First-principles data

Formula & System & Functional & Remark & Change in the ferromagnetic slab's spin moment on coating [μB per molecule] \\
\hline
bare Co(0001) surface & ordered monolayer of the carboxylic acid C3H6O2 (R-COOH → RCOO* + ½ H2, R = ethyl), 5.44 molecules per nm², 2 per cell & optB88-vdW on rev-vdW-DF2 geometries & not checked against measurements; uncertain by about 0.2 μB & -0.1 \\